single gas-phase pair of neutral Si and Ar atoms, lowest state found, E_int/Vnn, with Vnn the nuclear repulsion energy / scalar-relativistic r2SCAN (remark: not checked against measurements) / V(r)/[Z₁Z₂e²/(4πε₀r)] at a separation of 1 Å 0.0220 / V(r)/[Z₁Z₂e²/(4πε₀r)] at a separation of 1.1 Å 0.0161 / V(r)/[Z₁Z₂e²/(4πε₀r)] at a separation of 1.2 Å 0.0116 / V(r)/[Z₁Z₂e²/(4πε₀r)] at a separation of 1.3 Å 0.00822 / V(r)/[Z₁Z₂e²/(4πε₀r)] at a separation of 1.4 Å 0.00581 / V(r)/[Z₁Z₂e²/(4πε₀r)] at a separation of 1.5 Å 0.00411